First-principles data

Cu(Me-amd) adsorbed on Al-terminated θ-CuAl2(001), Me-amd: N,N'-dimethylacetamidinate by RPBE//rev-vdW-DF2 (remark: the same calculation in rev-vdW-DF2 missed its lab check on binding energies; some starts fell apart, so it may be short-lived) → adsorption Gibbs free energy ΔG$_{ads}$(T, p) at T = 200 °C and p = 10 Pa, harmonic approximation -1.82 eV, adsorption Gibbs free energy ΔG$_{ads}$(T, p) at T = 300 °C and p = 10 Pa, harmonic approximation -1.51 eV, adsorption Gibbs free energy ΔG$_{ads}$(T, p) at T = 400 °C and p = 10 Pa, harmonic approximation -1.20 eV